third transition state, F⁻(aq) cleavage of Si-Sn in SiH₂(OH)-SnH₃ (cluster model of SiGeSn), 3 further explicit waters, etchant at 1 mol/L, associative path; at this point: H transfer
functional: B3LYP-D4/C-PCM
Si–Sn(leaving group) distance: 4.307 Å
magnitude of the unstable-mode frequency: 1210 cm^-1